Calculated properties

| compound | symmetry | functional | result |
|---|---|---|---|
| tetragonal Ag₂CuPSe₄ | I-4, No. 82 | MACE-MPA-0 (machine-learned potential) | formation energy -0.13 eV/atom |
| rhombohedral ZrTaFeAl₃ | R3m, No. 160 | r2SCAN | volume 15.9 Å³/atom |